Computed values

SnCdSSe (P2/m, no. 10), under biaxial strain of -2.4% in the (001) plane, other dimensions fixed by PBEsol => reflectance at 589 nm 42.49 %, RI at 589 nm 3.640, RI at 193 nm 1.033, extinction coefficient κ (λ = 193 nm) 1.951
Pb$_2$ErSbO$_6$ (Fm$\bar{3}$m, no. 225) by PBEsol => largest single-site spin moment (m$_{max}$) 2.851 μ_B
AgCo$_4$MnSe$_8$ (F$\bar{4}$3m, no. 216) by sX-LDA => calculated band gap E$_g$ 0.00 eV
GaAl$_4$BP$_6$ (Cm, no. 8) by evGW0@r2SCAN => calculated min. direct gap 2.113 eV
PbSrSc4O8 (P-31m) by PBEsol => enthalpy of formation -2.93 eV/atom
cesium hexachlorotantalate (F$\bar{4}$3m, no. 216) by HSE06 => calculated band gap E$_g$ 4.15 eV
Pb3SnSeTe2S (Pmm2), Pmm2 order with 62% unlike pairs by PBEsol => cell volume per atom 30.6 A^3/atom
AlGaN2 (P3m1), +2.4% uniaxial strain along [0001] by SCAN => calculated min. direct gap 3.079 eV
AuCuHgSnTe4 (No. 82) by SevenNet-0 (machine-learned potential) (remark: without LO-TO splitting) => top zone-centre optical mode 154 cm-1
ZrMo$_3$ (Immm, no. 71) by LDA => average DOS within approximately ±0.2 eV of the Fermi level 0.631 states/eV per atom, ⟨v$_F$⟩ 5.859 10⁵ m/s
NbSnTeS2Se (Cm) by HSE03 => calculated band gap E$_g$ 0.00 eV
WCr$_2$PtC (P4/mmm, no. 123), under biaxial strain of +1% in the (001) plane, other dimensions fixed by HSE06 => average DOS within approximately ±0.4 eV of the Fermi level 0.392 states/eV per atom, spin polarization ratio near the Fermi energy 9.76 %, largest single-site spin moment (m$_{max}$) 2.492 μ_B, elastic strain energy 3.904 meV per atom, avg. in-plane stress (+ = tension) 4.618 GPa
zirconium triselenide (Cmcm, no. 63), at p = 4.5 GPa by rev-vdW-DF2 => average DOS within approximately ±0.2 eV of the Fermi level 0.265 states/eV per atom
BrI (Cmcm, no. 63), -3% equibiaxial strain in (001) by PET-MAD-S 1.6+D3(BJ) (machine-learned potential) (remark: doubtful: it relaxed to a cell whose proportions differ from the given one's by over 8%) => elastic strain energy 2.611 meV per atom, avg. in-plane stress (+ = tension) -0.403 GPa
NbCoMnSi2 (I-4m2), lattice parameters set to MnCoZrSi2 values by HSE06 => calculated band gap E$_g$ 0.00 eV
Ba$_2$PtNiS$_6$ (Fm$\bar{3}$m, no. 225), at p = 3 GPa by r²SCAN => length of lattice vector a 9.378 angstrom, crystal density 5.805 g/cm^3, mean nearest-neighbour (NN) spacing 2.510 angstrom, shortest Pt nearest-neighbour distance 2.392 angstrom, longest Pt–neighbour distance in the first coordination sphere 2.392 angstrom, ΔV/V$_0$ -3.457 %
LiAgGa2Sn2Se8 (Imm2) by PET-OMAD-S (machine-learned potential) (remark: without LO-TO splitting) => top zone-centre optical mode 361 cm-1
Hf$_5$W$_2$ (R$\bar{3}$m, no. 166) by PET-MAD-S 1.6 (machine-learned potential) (remark: doubtful: the cells may differ in a second way, such as a distortion that only some of them made, so their differences needn't come from the stated change) => elastic modulus C$_{11}$ 171.1 GPa, elastic modulus C$_{12}$ 108.5 GPa, elastic modulus C$_{13}$ 82.41 GPa, elastic modulus C$_{33}$ 202.2 GPa, elastic modulus C$_{44}$ 19.70 GPa
Y$_2$SeO$_6$ (I$\bar{4}$2m, no. 121), -2% equibiaxial strain in (110) by HSE06 => calculated min. direct gap 5.611 eV
Ba$_2$La$_2$O$_5$ (P2$_1$/c, no. 14), -0.75% equibiaxial strain in (001) by r²SCAN => calculated band gap E$_g$ 4.33 eV
BAl$_3$P$_4$ (Amm2, no. 38) by RS-DDH => calculated band gap E$_g$ 1.56 eV
TaTi$_3$Bi$_2$P$_2$ (P3m1, no. 156) by SCAN+rVV10 => average DOS within approximately ±0.2 eV of the Fermi level 0.400 states/eV per atom
NaBaAgSnS$_4$ (I$\bar{4}$, no. 82) by HSE06 => cell volume per atom 25.9 A^3/atom
YLuCu$_2$In$_4$ (Amm2, no. 38) by HSE06 => enthalpy of formation -0.40 eV/atom